We ran RPBE//rev-vdW-DF2 on the reaction AlH2(N(CH3)3)* → AlH(N(CH3)3)* + H* on Al-terminated D023-ZrAl3(110) (remark: this method puts whole depositions too far uphill) and found that its ΔrE for separately adsorbed species is 0.14 eV. We ran HSE06-D3(BJ)//r2SCAN+rVV10 with a ωB97M-V cluster correction on the etch step (*Si)GeCl3 + *Si-Cl → *Si-*Si + GeCl4(g), where the two that stay were already bonded before the step (GeCl4 leaving, with a neighbour's Cl; once the site has reacted with 2 HCl) on Si0.5Ge0.5(100)-(2×1), with one Cl on each dimer atom (at the Ge that starts bonded to Cl at 2.15, Cl at 2.16, Cl at 2.16 and Si at 2.45 Å, whose 2.45 Å bond breaks, 1.22 nm² cell) (remark: not checked against measurements; includes the strain of a crowded layer; may include the relief of strain in an etched pit; one random arrangement of the alloy) and found that its reaction energy with the products still on the surface, before desorption is 1.37 eV. We ran HSE06-D3(BJ)//r2SCAN+rVV10 on the etch step (*P)2(*PF)InF → the surface without it + InF(g) (InF leaving; once the site has reacted with 1 F2) on clean InP(110) (1.47 nm² cell) (remark: not checked against measurements) and found that its ΔE_rxn (to separated products) is 2.98 eV. When the ligand transfer F* + Hacac → acac* + HF, which hands acac to the added Ga atom (originally bonded to 6 F) on GaF₃(011̄2) slab with one more GaF₃ unit (2.01 nm² cell) is calculated with HSE06-D3(BJ)//r2SCAN+rVV10 (remark: not checked against measurements; the product has a lower form), the ΔEr from isolated reactants to desorbed products is -0.63 eV and the desorption energy of the volatile product is 0.24 eV. We ran RPBE//rev-vdW-DF2 on the reaction HF* + O* → OH* + F* on Al/Cu-terminated η2-CuAl(001) (axes b < c < a) (remark: not checked against measurements) and found that its ΔrE for separately adsorbed species is -1.69 eV. When the ligand transfer F* + Sn(acac)2 → acac* + SnF(acac), which hands acac to a top Sc atom (originally bonded to 5 F) on fivefold-coordinated site on ScF₃(100) (1.62 nm² cell) is calculated with rev-vdW-DF2//r2SCAN+rVV10 (remark: not checked against measurements; the product has a lower form), the ΔEr from isolated reactants to desorbed products is 0.35 eV and the desorption energy of the volatile product is 1.84 eV. When cyclo[CH(SiH₃)CHCHCHCH]* -> (Cp)* + SiH₃* on Si-terminated Mo₅Si₃(110) is calculated with rev-vdW-DF2 (remark: not checked against measurements), the ΔrE for separately adsorbed species is -0.35 eV. We ran rev-vdW-DF2 on the reaction cyclo[CH(SiH)CHCHCHCH]* → cyclo[CH(Si)CHCHCHCH]* + H* on Si/Ti-terminated Ti5Si3(0001) (remark: not checked against measurements; the program warned about an electronic state) and found that its ΔrE for separately adsorbed species is -0.84 eV. When the reaction Si-C + HCl → Si-Cl + H-C of one molecule with one Si-C bond in amorphous silicon oxycarbide with 9% C and no H (modelled as Si42C10O64) (at one 1.89 Å bond picked as typical, with the attacked Si bonded to 3 O and 1 C, and the leaving C to 4 Si at angles of 107°, 114° and 117° to the bond) is calculated with PBE0-D3(BJ) on r2SCAN+rVV10 geometries (remark: the same calculation in r2SCAN+rVV10 missed its lab check on reaction energies; the glass is a bond-switching model), the product-state energy with the free molecule plus empty glass as the zero of energy (negative = more stable) is 1.79 eV. When the reaction Rh(acac)(cod)* + O* → Rh(cyclo[CH2CH2CHCHCH2CHCHCH])(acac)* + OH* on Rh(100) (acac: acetylacetonate, cod: 1,5-cyclooctadiene) is calculated with RPBE//rev-vdW-DF2 (remark: this method puts whole depositions too far uphill), the ΔrE for separately adsorbed species is -0.03 eV. We ran rev-vdW-DF2 on r2SCAN+rVV10 geometries on the reaction Al-N + H2 → Al-H + H-N of one molecule with one Al-N bond in vitreous Al₃O₃N (at one 1.85 Å bond picked as typical, with the attacked Al bonded to 2 O and 2 N, and the leaving N to 4 Al at angles of 85°, 107° and 125° to the bond) (remark: the same calculation in r2SCAN+rVV10 missed its lab check on reaction energies; a learned potential made the glass; other bonds change too; the search is unsure in glasses with a metal; the attacked bond doesn't fully break) and found that its product-state energy with the free molecule plus empty glass as the zero of energy (negative = more stable) is 1.97 eV. When the reaction Zr(CH3)2Cp2* → Zr(cyclo[CCHCHCHCH])(CH3)2(Cp)* + H* on Si-terminated ZrSi2(021) (axes c < a < b) is calculated with rev-vdW-DF2 (remark: this method puts whole depositions too far uphill), the ΔrE for separately adsorbed species is -0.73 eV.